Computed values

- Rb$_{4}$I$_{3}$BrF$_{4}$ (Amm2): DFT-PBEsol theoretical E$_{g}$^dir 1.745 eV
- CuSnBi (F$\bar{4}$3m): PET-OMat-S (machine-learned potential) (remark: without LO-TO splitting) maximum zone-center phonon frequency (no LO-TO splitting) 101 1/cm
- CsRbLi$_{2}$I$_{4}$ (Imm2): AK13 conduction-band effective mass 0.82 m_0
- Zr$_{2}$CSb (P6$_{3}$/mmc): DFT-r2SCAN electron-phonon resistivity at 300 K 27.6 μΩ cm